Computed values

Within DFT (PBEsol), orthorhombic NbScPb₂O₆ (space group #38) is found to have a maximum distance from Nb to its first-shell neighbors of 1.952 Å. Within DFT (PBEsol), monoclinic NbTaSb₂O₁₀ (space group #6) (+2.4% biaxial strain in the (001) plane) is found to have a maximum distance from Nb to its first-shell neighbors of 2.243 Å and an ε_⊥ (normal to the (001) plane) of -1.918 %. Within DFT (PBE), monoclinic VNbO₅ (space group #9) (+3% uniaxial strain along [001]) is found to have a maximum distance from Nb to its first-shell neighbors of 2.271 Å and a strain averaged over the two transverse directions of -0.616 %. orthorhombic MoNb₅N₆ (space group #38) (+1% uniaxial strain along [010]) was studied in DFT (PBE), where its maximum distance from Nb to its first-shell neighbors equals 2.237 Å and its strain averaged over the two transverse directions equals -0.244 %. Nb2MnSi6 (space group C222) was studied in DFT (PBE), where its maximum distance from Nb to its first-shell neighbors equals 2.720 Å. Within DFT (PBEsol), R-Nb2O5 (space group C2/m) (+1% uniaxial strain along [100]) is found to have a maximum distance from Nb to its first-shell neighbors of 2.208 Å and a strain averaged over the two transverse directions of -0.342 %. Within DFT (PBE), monoclinic ordered Nb₀.₂₅Ta₀.₇₅P (space group #6) (+1.2% uniaxial strain along [100]) is found to have a maximum distance from Nb to its first-shell neighbors of 2.693 Å and a strain averaged over the two transverse directions of -0.364 %. TaNb3P4 (space group C2) (+3% biaxial strain in the (001) plane) was studied in DFT (PBEsol), where its maximum distance from Nb to its first-shell neighbors equals 2.606 Å and its ε_⊥ (normal to the (001) plane) equals -1.217 %.